Computed values

Be1 Cd1 S1 Se1 (space group Pmn2_1), +2.4% isotropic strain within the (001) plane by PBEsol+D3(BJ) => computed minimum direct band gap 1.792 eV
Co8Al3C (space group P422), on the lattice of W8Al3C by AM05 => D(E) averaged from about 0.4 eV below to about 0.4 eV above E_F 1.482 states/eV per atom, spin polarization around the Fermi energy -72.26 %, largest local spin magnetic moment μ_spin 1.410 μ_B
Bi4 Ga7 P2 Sb1 (space group R3m) by DFT-PBEsol => D(E) averaged from about 0.4 eV below to about 0.4 eV above E_F 0.117 states/eV per atom
Cl6 Ge1 K2 (space group I4/m), applied [100]–[001] shear of +3% by GW (G0W0 from PBEsol) => computed minimum direct band gap 4.597 eV
SnGeSe4 (space group C2/m) by optB88-vdW (remark: without LO-TO splitting) => highest optical phonon frequency at Γ 242 cm^-1
S4 Se4 Sn2 W1 Zr1 (space group P-1) by DFT (r2SCAN) => formation energy per atom -0.71 eV/atom
Sr2Ni3 (space group P-3m1) by DFT-PBEsol => bulk modulus K 40 GPa
Ca1 Hf1 Pt2 Sn1 (space group I-4m2) by DFT-PBEsol => bulk modulus K 118 GPa